According to DFT (PBEsol), Ba2TaOsO6 (P4/mmm) has a volume of 13 Å^3/atom. According to HSE06@PBE, GaAl3As4 (Cm) (+4.5% shear strain between [001] and [010]) has a calculated electronic band gap of 1.6 eV. Experimentally, unstrained Ga0.25Al0.75As (alloy, F-43m) has a band gap of 2.0 eV (300 K, indirect, Schottky barrier photoresponse). According to TPSS, CdZnS2 (P3m1) (on the lattice of CdZnSe2) has an effective mass of electrons of 0.14 mₑ. According to DFT (PBEsol), ordered Ta₀.₅Nb₀.₅W (Pmmm) has a volume of 16 Å^3/atom.